amorphous InGaZnO4 of low density (5.53 g/cm³), O atom (bonded to 1 In and 3 Zn at 1.99 to 2.15 Å), defect-free, quenched sample 5
functional: DFT-r2SCAN
remark: such values missed their lab check; a learned potential made the glass
quadrupole coupling C_Q of ¹⁷O: -2.48 MHz
field-gradient asymmetry η: 0.85